First-principles data

crystal	case	functional	remark	transition level above valence band of monolayer WSe2 (-1/-2) [eV]
Se vacancy near the interface of amorphous HfO2 on monolayer WSe2	1.6 Å from interface 1 in monolayer WSe2	r²SCAN+rVV10	one site in one model; one charge is only metastable; the same calculation in HSE06 missed its lab check	1.46